Computed values

Formula	Space group	Method	Result
La5Cu2Zn	I4/mcm, No. 140	r²SCAN	5d-projected electron count per La site in the occupied bands 2.5; occupied La 5d band center relative to the Fermi level -1.31 eV; 4f-projected electron count per La site in the occupied bands 0.1; occupied La 4f band center relative to the Fermi level -1.08 eV; 3d-projected electron count per Cu site in the occupied bands 9.6; occupied Cu 3d band center relative to the Fermi level -3.19 eV
Tm2Pd2Pb	P4/mbm, No. 127	r²SCAN	6p-projected electron count per Pb site in the occupied bands 2.9; occupied Pb 6p band center relative to the Fermi level -2.68 eV